formula & symmetry & case & theory & average volume per atom [Å³/atom] \\
\hline
double perovskite Cs2CuBiCl6 & Fm-3m & at 8 GPa & SevenNet-l3i5 (machine-learned potential) & 25.1 \\
Al$_2$PAs & Pmn2$_1$ & +1.6% biaxial strain in the (001) plane & PBEsol & 22.2 \\
LaIrGe3 & I4mm & - & PBEsol & 19.6 \\
MnPtP & P-62m & - & MACE-MPA-0 (machine-learned potential) & 14.5 \\